Computed values

Calculations on rhodium diarsenide in P2₁/c with the RPA on a reaction (on r2SCAN's orbitals) yield a RPA reaction energy for release of solid As of 0.66 eV per As atom.